Calculated properties

According to DFT-HSE06, tetragonal TlBaI$_3$ [P4/nmm] has a calculated E$_g$^dir of 3.63 eV.
According to DFT-HSE06, monoclinic Li$_2$TiS$_3$ [C2/c] has a calculated E$_g$^dir of 2.00 eV.
At the DFT-HSE06 level, orthorhombic Cs$_2$PdP$_2$ [Cmcm] shows a calculated E$_g$^dir of 1.82 eV.
At the DFT-r2SCAN level, Sm2OSeF2 [P63/m] (remark: 4f levels left out) shows a calculated E$_g$^dir of 3.23 eV.
At the DFT-HSE06 level, SbBr3 [P63/mmc] shows a calculated E$_g$^dir of 3.36 eV.
According to r2SCAN+rVV10, Hg2MoO4·H2O [P-1] (no spin) has a calculated E$_g$^dir of 2.37 eV.
At the DFT-HSE06 level, rhombohedral Ga(H$_2$PO$_2$)$_3$ [R-3] shows a calculated E$_g$^dir of 7.25 eV.
According to DFT-HSE06, moëloite (Pb$_6$Sb$_6$S$_{17}$) has a calculated E$_g$^dir of 1.58 eV.
At the DFT-HSE06 level, trigonal LaSbSiO$_6$ [P312] shows a calculated E$_g$^dir of 5.97 eV.
At the DFT-HSE06 level, orthorhombic sulphur dioxide [Aea2] shows a calculated E$_g$^dir of 4.84 eV.
According to DFT-HSE06, tetragonal titanium nitride fluoride [I4$_1$md] has a calculated E$_g$^dir of 3.33 eV.
According to r2SCAN+rVV10, monoclinic Hg$_3$SO$_4$ [P2/c] has a calculated E$_g$^dir of 1.94 eV.
At the DFT-HSE06 level, NaMgH3 [R-3c] shows a calculated E$_g$^dir of 4.88 eV.
According to DFT-HSE06, HgGeTe5 [I-4] has a calculated E$_g$^dir of 0.86 eV.
According to DFT-HSE06, TlHCO2 [C2/c] has a calculated E$_g$^dir of 4.35 eV.
According to DFT-HSE06, tetragonal RbHgF$_3$ [I4/mcm] has a calculated E$_g$^dir of 2.57 eV.
According to DFT-HSE06, trigonal ordered Ta$_{0.5}$Nb$_{0.5}$SeCl [P3m1] has a calculated E$_g$^dir of 1.88 eV.
At the DFT-HSE06 level, rhombohedral MgAl$_4$O$_7$ [R-3] shows a calculated E$_g$^dir of 6.27 eV.
According to DFT-HSE06, orthorhombic dysprosium borate [P2$_1$2$_1$2$_1$] (remark: 4f levels left out) has a calculated E$_g$^dir of 6.97 eV.
According to DFT-r2SCAN, rhombohedral Zn$_3$SiO$_5$ [R3m] has a calculated E$_g$^dir of 2.52 eV.
At the DFT-HSE06 level, rhombohedral Sr$_4$N$_2$IF [R-3m] shows a calculated E$_g$^dir of 2.68 eV.
According to DFT-HSE06, monoclinic LiGaTeS [Cc] has a calculated E$_g$^dir of 3.04 eV and a calculated band gap with SOC of 2.94 eV.
According to DFT-HSE06, Cs2H(SH) [P4mm] has a calculated E$_g$^dir of 4.15 eV.
At the DFT-HSE06 level, monoclinic NaNbO$_2$F$_2$ [P2$_1$/c] shows a calculated E$_g$^dir of 5.10 eV.